Simulation summary

1. SrZn2 (P6/mmm): GGA-PBEsol crystal density 5.02 g/cm3, total density of states (TDOS) at E_F 0.74 per eV per atom
2. IrO2 (P42/mnm): GGA-PBEsol crystal density 11.81 g/cm3, total density of states (TDOS) at E_F 0.46 per eV per atom; vs experiment: density = 11.66 g/cm³ (tetragonal)